Computed values

CaGaRh2Si (I4mm, no. 107), at p = 5 GPa by hybrid DFT (HSE06) → wavenumber of the lowest-lying optical phonon at the Brillouin zone centre (negative if imaginary) 165.6 cm⁻¹
Al3Au2Sc2Zn (P-4m2, no. 115) by OFR2 → density of states N(E) averaged over approximately EF ± 0.2 eV 0.375 states/eV per atom
Ag2Si (R-3m, no. 166) by optB88-vdW → ΔEf 0.24 eV atom⁻¹
GeHf (Fm-3m, no. 225) by PET-OMAD-S (machine-learned potential) (remark: without LO-TO splitting) → top zone-centre optical mode 228 cm⁻¹
ordered Si0.25Ge0.75 (R-3m, no. 166) by hybrid DFT (HSE06) → volume 22.2 Å³ per atom
Al3As2Sb (Imm2, no. 44), +4.5% (010) biaxial strain by DFT (PBEsol) → volume 26.6 Å³ per atom
HfSe6SnZr (P312, no. 149) by revTPSS (remark: doubtful: it includes the strain energy of another functional's geometry) → ΔEf -1.01 eV atom⁻¹
Cu4PbS6Sn (Cm, no. 8) by r2SCAN+rVV10 → calculated band-gap energy 0.00 eV
MnO6SnSr2 (I4/m, no. 87) by DFT (PBEsol) → wavenumber of the lowest-lying optical phonon at the Brillouin zone centre (negative if imaginary) 23.45 cm⁻¹
CuMoTi (P4/nmm, no. 129) by DFT (r2SCAN) → ab-plane electron-phonon resistivity at 300 K 11.03 uOhm cm, phonon-limited resistivity along the c axis at 300 K 20.02 uOhm cm, EPC constant λ 0.261, 300 K electron mean free path 9.902 nm
Bi4O4STe (Cmmm, no. 65) by MACE-MPA-0 (machine-learned potential) → isotropic shear modulus μ (Hill approximation) 20.63 GPa, Young's modulus (Voigt–Reuss–Hill average) 57.38 GPa, maximum zone-centre vibrational frequency of the computational cell 463.5 cm⁻¹, isotropic Poisson ratio (VRH) 0.391, polycrystalline longitudinal elastic wave velocity vl 3.546 km/s, transverse acoustic velocity vT in polycrystalline form 1.501 km/s
BaPtSe (P63/mmc, no. 194) by hybrid DFT (HSE06) (remark: doubtful: it includes the strain energy of another functional's geometry) → ΔEf -1.36 eV atom⁻¹
ordered Ga0.5Al0.5P0.25Sb0.75 (Amm2, no. 38) by hybrid DFT (HSE06) (remark: doubtful: the gap is so narrow that the bands may be inverted) → hole effective mass (harmonic mean over directions) 0.160 m0
GaMnZn (P4/nmm, no. 129) by DFT (PBEsol) → volume 14.2 Å³ per atom
Sr3Ga3Ge2SbO14 (P321), -1.5% biaxial strain in the (0001) plane by DFT (r2SCAN) → unit-cell parameter a 8.254 Å, unit-cell parameter c 5.188 Å, D_calc 5.224 g cm⁻³, average nearest-neighbor distance 1.890 Å, minimum first-shell coordination distance d_min of Ga 1.834 Å, largest Ga–ligand distance in the first coordination shell 1.860 Å
GaBP2 (R3m) by PET-OMAD-S+D3(BJ) (machine-learned potential) (remark: without LO-TO splitting) → top zone-centre optical mode 723 cm⁻¹